single NH3 molecule on a free-standing h-BN monolayer with a pore formed by removing one six-membered ring and passivating each of the 6 edge atoms with one H, chemisorbed by r2SCAN+rVV10 (remark: the molecule pulls one of the sheet's atoms from its place; one such state, which may not be the lowest) → magnetic moment from the integrated net spin density 0.00 μ_B
sodium ad-atom on a single freestanding sheet of 2H-phase WS2 by hybrid DFT (HSE06) (remark: such sites, shapes and spins missed their lab check) → spin magnetic moment per supercell, charge state +1 0.0 μ_B, nearest-neighbour Na–S distance in charge state +1 2.84 angstrom, h_Na above the outer atomic plane (q = +1) 2.17 angstrom, q_Bader(Na), charge state +1 0.92 e
vacant N site near the junction of Si3N4 with the (111) surface of Si, within a-Si3N4, 4.2 Å beyond interface 2, first shell of 3 Si by hybrid DFT (HSE06) (remark: one site in one model) → net spin magnetic moment in charge state 0 1 μ_B, R_min(Si-Si) across the vacancy (charge 0) 2.46 angstrom, Hirshfeld spin moment of the Si atom carrying the most spin, charge state 0 0.49 μ_B
interstitial-type H defect near the boundary of non-crystalline HfO2 on non-crystalline InGaZn4O7, distance to interface 1 = 3.4 Å, in a-InGaZn4O7, CN(O) = 1 at q = +1, CN(Zn) = 2 at q = -1 by hybrid DFT (HSE06) (remark: one site in one model; a charge may be bound only by the small cell) → net spin magnetic moment in charge state 0 1 μ_B, shortest bond distance from the H atom, to a neighbouring Zn, charge state 0 1.902 angstrom, IAO charge of the H atom, charge state 0 -0.14 e, Hirshfeld spin moment of the H atom carrying the most spin, charge state 0 0.38 μ_B
defect complex of an oxygen vacancy and an added hydrogen atom near the a-HfO2/a-SiO2 heterointerface, d_int = 1.2 Å (in a-HfO2, from interface #1) by hybrid DFT (HSE06) (remark: one site in one model) → net spin magnetic moment in charge state 0 1 μ_B, shortest bond distance from the H atom, to a neighbouring Hf, charge state 0 1.935 angstrom, IAO charge of the H atom, charge state 0 -0.31 e, Hirshfeld spin moment of the Hf atom carrying the most spin, charge state 0 0.36 μ_B
an O vacancy with added 2 H near the interface of amorphous SiO2 on amorphous InGaZnO4, 1.3 Å into the amorphous InGaZnO4 from interface 1 by hybrid DFT (HSE06) (remark: one site in one model) → net spin magnetic moment in charge state +2 0.00 μ_B
Mg on Sn's site in free-standing monolayer 1T-SnS2 by hybrid DFT (HSE06) (remark: such sites, shapes and spins missed their lab check) → spin magnetic moment per supercell, charge state 0 0.0 μ_B, nearest-neighbour Mg–S distance in charge state 0 2.53 angstrom, q_Bader(Mg), charge state 0 1.68 e, spin magnetic moment per supercell, charge state -1 1 μ_B, nearest-neighbour Mg–S distance in charge state -1 2.51 angstrom, q_Bader(Mg), charge state -1 1.68 e
Si dangling bond back-bonded to three C atoms near the interface of SiO2 on the polar faces of 4H-SiC (model 2), 4H-SiC(0001) Si-face/SiO2, interface no. 1, 0.8 Å on the semiconductor side by hybrid DFT (HSE06) (remark: one site in one model) → net spin magnetic moment in charge state +1 0.00 μ_B, shortest bond distance from the Si atom, to a neighbouring C, charge state +1 1.809 angstrom, IAO charge of the Si atom, charge state +1 1.21 e
silicon vacancy (V_Si) near the interface of SiO2 with (001)-oriented Si0.75Ge0.25 coherently strained to silicon, z = 8.9 Å into Si0.75Ge0.25, with z = 0 at interface 2, site surrounded by 1 Ge and 3 Si nearest neighbours by hybrid DFT (HSE06) (remark: one site in one model) → net spin magnetic moment in charge state -2 0.00 μ_B, R_min(Si-Si) across the vacancy (charge -2) 2.55 angstrom
interstitial H near the interface of ZrO2/SiO2 on Si(001), 1.0 Å into the Si from interface 1, the upper (001) face of Si against SiO2, bonded to 2 Si at charge +1, bonded to 1 Zr at charge -1 by hybrid DFT (HSE06) (remark: one site in one model) → net spin magnetic moment in charge state +1 0.00 μ_B, shortest bond distance from the H atom, to a neighbouring Si, charge state +1 1.577 angstrom, IAO charge of the H atom, charge state +1 -0.17 e
near-interface oxygen vacancy in a-Al2O3/a-SiO2, within a-SiO2, 5.9 Å beyond interface 2, first shell of 2 Si by hybrid DFT (HSE06) (remark: one site in one model) → net spin magnetic moment in charge state +1 1 μ_B, R_min(Si-Si) across the vacancy (charge +1) 3.80 angstrom, Hirshfeld spin moment of the Si atom carrying the most spin, charge state +1 0.65 μ_B
interstitial H near the interface of amorphous HfO2 on amorphous InGa3Zn2O8, 1.1 Å into the amorphous InGa3Zn2O8 from interface 1, bonded to 1 O at charge +1, bonded to 2 Zn at charge -1 by hybrid DFT (HSE06) (remark: one site in one model) → net spin magnetic moment in charge state +1 0.00 μ_B, shortest bond distance from the H atom, to a neighbouring O, charge state +1 0.971 angstrom, IAO charge of the H atom, charge state +1 0.37 e
interstitial-type O defect near the boundary of non-crystalline Al2O3 on non-crystalline InGaZn4O7, 0.3 Å into the amorphous Al2O3 from interface 2, bonded to 1 Al + 1 O at charge 0, bonded to 2 Al + 1 Ga at charge -2 by hybrid DFT (HSE06) (remark: one site in one model) → net spin magnetic moment in charge state -1 1 μ_B, shortest bond distance from the O atom, to a neighbouring Al, charge state -1 1.827 angstrom, IAO charge of the O atom, charge state -1 -0.57 e, Hirshfeld spin moment of the O atom carrying the most spin, charge state -1 0.62 μ_B
oxygen vacancy near the Al2O3/Al0.25Ga0.75N(0001) interface, amorphous Al2O3 on Al0.25Ga0.75N(000-1) (N face), interface no. 2, 3.2 Å from the interface into the Al2O3, site with 3 Al nearest neighbours by hybrid DFT (HSE06) (remark: one site in one model) → net spin magnetic moment in charge state +1 1 μ_B, R_min(Al-Al) across the vacancy (charge +1) 3.37 angstrom, Hirshfeld spin moment of the Al atom carrying the most spin, charge state +1 0.42 μ_B
an O vacancy near the interface of amorphous HfO2 on amorphous Al2O3, 0.5 Å into the amorphous HfO2 from interface 2, at a site bonded to 1 Al + 3 Hf by hybrid DFT (HSE06) (remark: one site in one model) → net spin magnetic moment in charge state 0 0.00 μ_B, closest Al···Hf approach across the vacancy at charge state 0 2.98 angstrom
SiO2/Si(001), Si dangling bond (backed by three Si, a centre of the Pb family) near the interface, 1.0 Å on the silicon side of interface no. 1 by hybrid DFT (HSE06) (remark: one site in one model) → net spin magnetic moment in charge state -1 0.00 μ_B, shortest bond distance from the Si atom, to a neighboring Si, charge state -1 2.337 angstrom, IAO charge of the Si atom, charge state -1 -0.39 e
Ga vacancy near the interface of Al2O3 on GaN(0001), 4.2 Å into the GaN from interface 2 (N-face (000-1) GaN against Al2O3), site bonded to 4 N by hybrid DFT (HSE06) (remark: one site in one model) → net spin magnetic moment in charge state -3 0.00 μ_B, R_min(N-N) across the vacancy (charge -3) 3.51 angstrom
vacancy of Hf beside a vacancy of S in free-standing monolayer 1T-HfS2 by hybrid DFT (HSE06) (remark: such sites, shapes and spins missed their lab check) → spin magnetic moment per supercell, charge state +2 0.0 μ_B, spin magnetic moment per supercell, charge state +1 1 μ_B, spin magnetic moment per supercell, charge state 0 0.0 μ_B, spin magnetic moment per supercell, charge state -1 1 μ_B, spin magnetic moment per supercell, charge state -2 0.0 μ_B
near-interface V_O at the 4H-SiC(0001)/Al2O3 interface, depth 5.3 Å in a-Al2O3 from interface 2 with the C face (000-1) of 4H-SiC, site with 3 Al neighbours by hybrid DFT (HSE06) (remark: one site in one model) → net spin magnetic moment in charge state +1 1 μ_B, R_min(Al-Al) across the vacancy (charge +1) 3.02 angstrom, Hirshfeld spin moment of the Al atom carrying the most spin, charge state +1 0.40 μ_B
Si4O5N2/Si(001), Si dangling bond (backed by three Si, a centre of the Pb family) with added OH near the interface, 0.9 Å on the silicon side of interface no. 1 by hybrid DFT (HSE06) (remark: one site in one model) → net spin magnetic moment in charge state 0 0.00 μ_B
Zr substitutional at the Mo site of freestanding single-layer 2H-MoSe2 by hybrid DFT (HSE06) (remark: the spin is unsure; such sites, shapes and spins missed their lab check) → spin magnetic moment per supercell, charge state +1 3 μ_B, spin magnetic moment per supercell, charge state 0 2 μ_B
an N dangling bond (backed by three Ga) near the interface of SiO2 on the polar faces of Al0.25Ga0.75N, 1.1 Å into the Al0.25Ga0.75N from interface 2, the N face, (000-1), of Al0.25Ga0.75N against SiO2 by hybrid DFT (HSE06) (remark: one site in one model) → net spin magnetic moment in charge state -1 0.00 μ_B, shortest bond distance from the N atom, to a neighbouring Ga, charge state -1 1.829 angstrom, IAO charge of the N atom, charge state -1 -0.94 e
extra Rh atom in hydrogenated amorphous silicon carbide (SiC:H) with 42% H, charge state 0, ground-state site in each structural model, averaged over models by DFT (r2SCAN) (remark: the glass is a bond-switching model; charge or spin leaves the guest in some cells) → spin moment of the whole cell (N↑ − N↓) 1 μ_B
single N atom on a pristine freestanding 1H-WS2 monolayer, in its as-landed position by RPBE-D3(0) on r2SCAN+rVV10 geometries → magnetic moment from the integrated net spin density 1 μ_B